DFT results

Ti₂NSb (R3m, no. 160); HSE12; DOS within ~0.2 eV of E_F 0.291 states/eV per atom; average Fermi velocity 6.488 10⁵ m/s
Au₂HfMg (Fm3̄m, no. 225), keeping the MgHfPd₂ lattice; SCAN+rVV10; DOS within ~0.2 eV of E_F 0.424 states/eV per atom; average Fermi velocity 7.489 10⁵ m/s